1. 1T-HfSe2 (P-3m1), -1% biaxial strain in the (0001) plane: PET-MAD-S 1.6+D3(BJ) (machine-learned potential) lowest optical phonon at the zone centre (negative if imaginary) 112.0 cm⁻¹
2. NbZr3O8 (Pmm2): GGA-PBE lowest optical phonon at the zone centre (negative if imaginary) -57.04 cm⁻¹
3. NbMo (Cmmm), +2.25% shear strain between [010] and [100]: LDA lowest optical phonon at the zone centre (negative if imaginary) 196.8 cm⁻¹
4. Ge7Si (P3m1): GFN1-xTB (tight binding) lowest optical phonon at the zone centre (negative if imaginary) 43.11 cm⁻¹
5. TiN, +4.5% shear strain between [001] and [110]: GFN1-xTB (tight binding) lowest optical phonon at the zone centre (negative if imaginary) 283.8 cm⁻¹
6. SnAl3 (I4/mmm): PBE+D3(BJ) lowest optical phonon at the zone centre (negative if imaginary) 99.93 cm⁻¹
7. w-BN, -3% biaxial strain in the (0001) plane: GGA-PBEsol lowest optical phonon at the zone centre (negative if imaginary) 474.9 cm⁻¹, mean electronic relative permittivity 4.553; vs measured: unstrained BN (zincblende, F-43m): electronic permittivity 4.46 (300 K)
8. zinc-blende ZnSe (F-43m), +1.2% biaxial strain in the (001) plane: GGA-PBEsol lowest optical phonon at the zone centre (negative if imaginary) 205.1 cm⁻¹